Simulation summary

- Nb-Mo-Mn compound Nb6MoMn in Cmmm: r²SCAN density ρ 8.790 g cm⁻³, mean nearest-neighbour (NN) spacing 2.752 Å
- MgCd2Zn3S6 (magnesium cadmium zinc sulfide) in P3m1, P3m1 order with 29% unlike pairs: PET-MAD-S 1.6+D3(BJ) (machine-learned potential) E − E(P3m1 order, 14% unlike pairs) 2.764 meV/atom
- Sr2GaSe4 (strontium gallium selenide) in P21/c: r²SCAN mh* (harmonic average over directions) 1.728 m0, G_VRH 17.48 GPa, Hill-averaged Young's modulus 45.01 GPa, VRH Poisson's ratio 0.287, speed of sound (longitudinal, polycrystalline) 3.506 km/s
- Nb-Mn-Pd compound NbMnPd6 in P4/mmm: OFR2 formation energy per atom -0.4 eV/atom
- InGaAlAs3 (indium gallium aluminum arsenide) in P3m1: PET-MAD-S 1.6 (machine-learned potential) formation energy per atom -0.5 eV/atom
- Mg2GaBiO6 (magnesium gallium bismuth oxide) in R3: PBEsol bulk modulus 155 GPa
- YCuO3 in R-3c: WC average volume per atom 11 A^3/atom
- HfSn4S4Se6 in P3m1, +2% biaxial strain in the (0001) plane: r²SCAN+D3(BJ) lowest photon energy hν with α ≥ 10 μm⁻¹ 2.049 eV, R(589 nm) 32.55 %, optical constant n at 589 nm 3.568, Im(ñ) at 589 nm 0.541, optical constant n at 193 nm 2.101, Im(ñ) at 193 nm 2.560
- BaMgCu in P4/nmm: HSE12s near-Fermi-level density of states (DOS, window half-width ≈ 0.2 eV) 0.672 states/eV per atom
- CoGa2O6 (cobalt gallium oxide) in Pnnm, spins ferromagnetic: BEEF-vdW (remark: doubtful: it includes the strain energy of another functional's geometry) formation energy per atom -1.1 eV/atom
- Fe4AuGeC2 in P-6m2: LDA average volume per atom 11 A^3/atom
- La4Bi3Te (lanthanum bismuth telluride) in Fmmm: PBEsol near-Fermi-level density of states (DOS, window half-width ≈ 0.4 eV) 0.360 states/eV per atom
- WPt2S4Te2 in C2/m: r²SCAN average volume per atom 23 A^3/atom
- Ta-Ti-Co-Al compound TaTiCo4Al2 in P4/mmm: SevenNet-l3i5 (machine-learned potential) lowest optical-branch frequency at the BZ center (negative for an imaginary mode) 62.56 1/cm
- CaSnO3 (calcium tin oxide) in R-3: M08-SO lowest photon energy hν with α ≥ 10 μm⁻¹ 7.838 eV, R(589 nm) 6.752 %, optical constant n at 589 nm 1.702, Im(ñ) at 589 nm 0.000, optical constant n at 193 nm 1.876, Im(ñ) at 193 nm 0.000
- In4GaB2P7 in Imm2, +3% biaxial strain in the (010) plane: HSE12 lowest photon energy hν with α ≥ 10 μm⁻¹ 2.819 eV, R(589 nm) 30.38 %, optical constant n at 589 nm 3.453, Im(ñ) at 589 nm 0.102, optical constant n at 193 nm 2.038, Im(ñ) at 193 nm 2.866
- AgAu3Al4O8 (silver gold aluminum oxide) in R-3m: PBEsol (remark: doubtful) static k value 12
- Rh7Sn3 in C2/m, +1.5% uniaxial strain along [010]: WC calculated VBM–CBM gap 0.0 eV
- SmSc2O4Cl in P4/mmm: PBEsol formation energy per atom -3.1 eV/atom
- LaPd6Sb (lanthanum palladium antimonide) in P4/mmm: HSE06 (remark: doubtful: it includes the strain energy of another functional's geometry) formation energy per atom -0.8 eV/atom
- Ge4RuP4 in P1, -2.25% uniaxial strain along [100], other dimensions held: MS2 calculated smallest direct gap 1.520 eV
- NaAl2TaO6 (sodium aluminum tantalum oxide) in R-3: MACE-MPA-0 (machine-learned potential) elastic stiffness c44 27.98 GPa, VRH Poisson's ratio 0.317, speed of sound (longitudinal, polycrystalline) 6.361 km/s, transverse sound velocity vt of the polycrystalline aggregate 3.292 km/s, Debye temperature derived from elastic moduli 487.9 K
- Ru-Rh-Ni-Ir compound RuRhNiIr in Cmm2: PET-OMat-S (machine-learned potential) formation energy per atom 0.3 eV/atom
- Zr3Sb in I-4: WC near-Fermi-level density of states (DOS, window half-width ≈ 0.4 eV) 0.899 states/eV per atom
- RbLiWO4 in P63: HSE06 calculated VBM–CBM gap 6.2 eV
- NaAgTlPO4 in I-4: r²SCAN mh* (harmonic average over directions) 2.036 m0
- Ru3Co2NiAl2 in P4/mmm: PBEsol+DMFT highest long-lived on-site d-electron moment in the paramagnetic (PM) phase 0.641 Bohr magnetons, maximum short-time (τ = 0) d-shell moment 1.605 Bohr magnetons, quasiparticle mass enhancement 1.798
- Zn3Hg3Se5Te in C2/m: PET-MAD-S 1.6 (machine-learned potential) formation energy per atom -0.3 eV/atom
- PbSiOSe2 in P212121: HSE06 average volume per atom 25 A^3/atom
- C46H26Br6N8O12 in P-1, at 3 GPa: DD-r²SCANH calculated VBM–CBM gap 3.0 eV
- Ba2TiTaO6 (barium titanium tantalum oxide) in Fm-3m, at 1.5 GPa: PET-OMAD-S (machine-learned potential) average volume per atom 13 A^3/atom
- Tb-Au-Cu compound TbAuCu4 in F-43m, on the lattice of UAuCu4: HSE06 near-Fermi-level density of states (DOS, window half-width ≈ 0.2 eV) 0.709 states/eV per atom, spin polarization P close to the Fermi level -62.70 %